First-principles data

## amorphous Al2O3, reaction Al-O + NH3 → Al-NH2 + H-O of one molecule with one Al-O bond, at one 1.91 Å bond picked as typical, with the attacked Al bonded to 5 O, and the leaving O to 4 Al at angles of 91°, 92° and 156° to the bond
r2SCAN+rVV10 results
remark: a learned potential made the glass; other bonds change too; the attacked bond doesn't fully break
ZPE correction to the reaction energy (from the gas-phase molecule and pristine glass): 0.14 eV

## Si(111) terminated with one H per outermost Si atom, etch step (*Si)SiCl3 + Cl2(g) → *SiCl + SiCl4(g) (Cl2 breaking the last Si-Si back bond; once the site has reacted with 2 HCl), 1.15 nm² cell
r2SCAN+rVV10 results
zero-point energy correction to the reaction energy, from separated reactants to separated products: 0.03 eV

## Re(0001) with 1.0 F per nm² on its terrace, etch step *ReF4 + *F → ReF5(g) (the Re is an adatom, and takes F from the terrace), 1.05 nm² cell
r2SCAN+rVV10 results
remark: the open-shell product is less sure
ZPE correction to the reaction energy toward the non-interacting products: -0.01 eV

## clean Si(001)-2×1, strained by −3.0% in its plane, reaction 2 Bi (top layer) → Bi2(g) + a dimer vacancy (desorption of a group V dimer) at the two atoms of one dimer (bare Bi and bare Bi), 2.22 nm² cell
r2SCAN+rVV10 results
difference in zero-point energy between the separated products and the reactant state (products minus reactant): -0.08 eV

## Si0.5Ge0.5(100)(2×1) with one Cl per dimer atom, etch step (*Si)2GeCl2 + Cl(g) → (*Si)GeCl3 + *Si• (Cl• breaking the Ge-Si back bond, from the Ge side; once the site has reacted with 1 Cl2), at a site where one Ge atom starts bonded to Cl at 2.14, Cl at 2.24, Si at 2.37, Si at 2.46 Å, 1.22 nm² cell
r2SCAN+rVV10 results
remark: includes the strain of a crowded layer; one random arrangement of the alloy; the path was followed in a higher electronic state; without the halogen atom's spin-orbit coupling
change in zero-point energy from the separated reactants to the product: 0.03 eV

## clean (111) surface of Rh, reaction Br* + H* → HBr (ligand's removal by adsorbed hydrogen; following HBr → Br* + H*), 0.99 nm² cell
r2SCAN+rVV10 results
remark: r2SCAN+rVV10's magnetism here may be an artefact
difference in zero-point energy between the separated products and the reactant state (products minus reactant): -0.02 eV

## bare r-SnO2(110) (r = rutile), ligand transfer O* + SF4 → O-SF3* + F*, which hands F to a top Sn atom (originally bonded to 5 O), 1.29 nm² cell
r2SCAN+rVV10 results
remark: sensitive to the slab's thickness
change in zero-point energy from the separated reactants to the product: 0.03 eV

## a-TiO2, reaction Ti-O + H2O → Ti-OH + H-O of one molecule with one Ti-O bond, at one 2.02 Å bond picked as typical, with the attacked Ti bonded to 6 O, and the leaving O to 3 Ti at angles of 101° and 138° to the bond
r2SCAN+rVV10 results
remark: a learned potential made the glass; other bonds change too; the attacked bond doesn't fully break
ZPE correction to the reaction energy (from the gas-phase molecule and pristine glass): 0.12 eV

## clean (110) surface of W, reaction MoCl4* → MoCl3* + Cl* (further dissociation; following MoCl5 → MoCl4* + Cl*; the grafted Mo is bonded to four W of the surface), 1.13 nm² cell
r2SCAN+rVV10 results
remark: a structure isn't fully relaxed
zero-point vibrational energy (ZPVE) correction to the reaction energy: 0.00 eV

## adsorbate-free Ti(0001), etch step HF(g) → F (on 3 Ti) + H (on 3 Ti) (HF breaking its H-F bond), 1.19 nm² cell
r2SCAN+rVV10 results
remark: r2SCAN+rVV10's magnetism here may be an artefact
change in zero-point energy from the separated reactants to the product: -0.01 eV

## Mo(110) with 0.9 F per nm² on its terrace, etch step *MoOF2 + *F → MoOF3(g) (the Mo is an adatom, and takes F from the terrace), 1.12 nm² cell
r2SCAN+rVV10 results
remark: a structure isn't fully relaxed; the open-shell product is less sure
ZPE correction to the reaction energy toward the non-interacting products: -0.03 eV

## Al(111) with 8.2 H per nm² on its terrace, etch step *AlH + *H → AlH2(g) (the Al is an adatom, and takes H from the terrace), 1.10 nm² cell
r2SCAN+rVV10 results
remark: the open-shell product is less sure
ZPE correction to the reaction energy toward the non-interacting products: -0.10 eV